Simulation summary

## S substitutional for W at the C11b WSi2 (211) twin boundary, most stable solute configuration, Γ = 1/0.85 atoms/nm²
r2SCAN results
shortest S-Si distance from the solute: 2.21 Å
shortest S-W distance from the solute: 2.49 Å
Bader charge of the S solute: -1.31 e
Voronoi volume of the S solute: 15.7 Å³

## SiI2* dissociation to SiI* + I* on the CoSi(100) surface exposing both Co and Si
optB88-vdW//rev-vdW-DF2 results
remark: the same calculation in rev-vdW-DF2 missed its lab check
activation barrier from the adsorbed reactant: 0.14 eV
energy of the transition state relative to the gas-phase reactant: -3.29 eV

## clean copper (111) surface, reaction BuNH2 → C4H10N* + H* (by N-H scission; BuNH2 = butylamine), in-plane cell area 0.88 nm²
optB88-vdW//r²SCAN+rVV10 results
remark: r2SCAN+rVV10 missed its lab check on barriers
activation barrier (from the adsorbed state): 1.69 eV
transition-state energy (relative to the separated reactants): 0.60 eV

## α-cristobalite SiO2(101) with 4.9 single silanols per nm², reaction O-MoCl4* + BH3 → O-MoHCl3* + BH2Cl (ligand swap with a co-reactant; following O-H* + MoCl5 → O-MoCl4* + HCl; the grafted Mo is bonded to one O of the surface), 1.63 nm² cell
r²SCAN+rVV10 results
remark: not checked against measurements
adsorption energy before reaction (negative if bound): -1.03 eV
reaction energy (from the separated reactants to the separated products): -0.02 eV
reaction energy (from the separated reactants to the adsorbed products, before desorption): -0.80 eV
desorption energy of the gaseous product: 0.78 eV

## AlMe3 adsorbed on 4H-SiC(0001), with one OH on each top Si atom, coverage 1.02 per nm², intact
HSE06-D3//r²SCAN+rVV10 results
remark: not checked against measurements; an idealized termination
adsorption energy (against half a free Al2Me6 molecule): -0.29 eV

## ruthenium (Ru) [P63/mmc, No. 194], freestanding 0.64 nm thick membrane with (0001) surface orientation, made, 3 atomic layers thick, top surface covered by an ordered hydrogen overlayer at 7.9 atoms nm⁻²
r2SCAN results
remark: not checked against measurements
adsorption energy per H atom (against ½ H2, negative if bound, without zero-point energy): -0.55 eV

## gaseous RuBr2(CO), name: dibromo(carbonyl)ruthenium
B2GP-PLYP-D3(BJ)//ωB97X-D3(BJ) results
remark: not checked against measurements; a ground state's spin is unsure
adiabatic ionization energy: 8.89 eV

## Ag(110)/w-AlN(0001)/Ag(110) capacitor in short circuit, single-domain slab with 8 cation planes, fcc silver strained to fit it, atomically abrupt interfaces, plane 1 at the tail end of the polarization vector
r²SCAN+rVV10 results
remark: not checked against measurements; the electrode is strained by up to 7.0%; an electrode reconstructed
density of states at the Fermi level in cation plane 7: 0.0045 per eV per cation
density of states at the Fermi level in cation plane 8: 0.020 per eV per cation

## gas-phase electron–MoF2Cl collision process yielding the MoFCl⁺ fragment ion, a neutral F atom and 2 free electrons
B2GP-PLYP-D3(BJ)//ωB97X-D3(BJ) results
remark: not checked against measurements
thermochemical threshold energy at 0 K: 14.00 eV

## gold (Au) [Fm-3m, No. 225], freestanding 0.24 nm thick membrane with (111) surface orientation, made, 1 monolayer
PBEsol + non-self-consistent spin-orbit coupling on rescaled r²SCAN geometries results
density of states at the Fermi level: 0.268 states/(eV atom)

## alpha-alumina, palladium substituting for aluminum, net magnetization 1 μB (q = 0), 2 μB (q = -1)
DD-r²SCAN results
mass-weighted displacement ΔQ between the charge states (0/-1): 1.69 amu^½ Å
largest displacement of an atom between the charge states (0/-1): 0.14 Å

## a Si dangling bond (backed by two C and one N) near the interface of nitrided SiO2 on 4H-SiC(11-20), 0.6 Å into the 4H-SiC from interface 2, total charge -1, reaction: Si-H → H in one of that atom's back bonds
r²SCAN + harmonic transition-state theory results
remark: one path at one site in one model; the bonds that change differ from those named; only H's modes are counted; no tunnelling; the same calculation in HSE06 missed its lab check
kinetic isotope effect on the reverse rate, hydrogen over deuterium (at 125 °C): 2.3
kinetic isotope effect on the reverse rate, hydrogen over deuterium (at 400 °C): 1.7